We ran r2SCAN linear response, Monte Carlo on monoclinic ordered W0.5Mo0.5Cl3 in C2, #5 (transition: Curie) and found that its Curie temperature by linear response is 183 K.